Calculated properties

ZnBeS2, (010)-cut slab, about 7 Å thick ({110} on the underlying cubic axes) | vdW-DF3-opt2 | electron affinity χ: 3.41 eV
CoAsO4 (C2/m), ultrathin sheet, 1 layer | rVV10 | electron affinity χ: 6.09 eV
Zr2SSe3 (Pmn21), sheet, 1 layer | rev-vdW-DF2 | electron affinity χ: 5.43 eV
ZrCuNaTe3(001) surface (Pnma), 5.4 Å film | HISS | electron affinity χ: 3.88 eV
W3MoS4Te4 (Cm), sheet, 2 layers | optB88-vdW | electron affinity χ: 3.97 eV
GeBiTe3 (P-31m), ultrathin sheet, 2 layers | r2SCAN+D3(BJ) | electron affinity χ: 4.23 eV
In2ScN3(010) surface (Immm), 9.3 Å film | DFT (PBEsol) | electron affinity χ: 3.52 eV
Ga4InAsSb4(11-20) surface (R3m), 8.6 Å film | DFT-LDA | electron affinity χ: 4.06 eV